| formula | space group | case | functional | remark | lattice parameter a [Å] | unit cell dimension c [Å] | ⟨d⟩ from the doped site to its 14 NNs [Å] | volume change per atom [%] |
|---|---|---|---|---|---|---|---|---|
| Ti4Pt3 | R-3 | Mn substituting for Ti (site 2 of 3), 1 in 16 | r2SCAN | doubtful: the cells may be in different spin or electronic states, so their differences needn't come from the stated change | 11.98 | 5.377 | 2.899 | 0.335 |